DFT results

1. CuCo4NiGa2 (space group R-3m): DFT-PBEsol density of states within about 0.2 eV of the Fermi energy 1.018 states/eV per atom, spin polarisation in the vicinity of the Fermi level -62.60 %, largest local magnetic moment (spin contribution) 0.873 μ_B